Calculated properties

- a-Ga-Zn-O (cation ratio Ga:Zn = 1:2), O atom (bonded to 1 Ga and 3 Zn; to 1 Ga and 2 Zn without the defect; 3.88 Å from the defect) at an O vacancy holding two H (charge +2; as one H on metal and a hydroxyl; the missing O was bonded to 1 Ga and 3 Zn; nearest metals Ga at 1.7 Å, Zn at 2.3 Å, Zn at 2.8 Å, Zn at 3.0 Å and Zn at 3.4 Å): DFT-r2SCAN (remark: such values missed their lab check; a learned potential made the glass; the sign means little, as η is near 1) ¹⁷O quadrupole coupling C_Q (eQV_zz/h) -2.57 MHz, asymmetry parameter η of the electric field gradient tensor 0.94
- bare Si(001) slab with the (2×1) reconstruction, band of the As-H stretch of AsH2 bonded to Si (the higher in wavenumber of 2 such; one mode per cell) at the reacting site after the step AsH3(g) → AsH2* + H* (at the two atoms of one dimer (bare Si and bare C)), supercell cross-section 2.4 nm²: rev-vdW-DF2 (remark: the product may have lower forms) average interatomic distance in the bonds that stretch 1.538 Å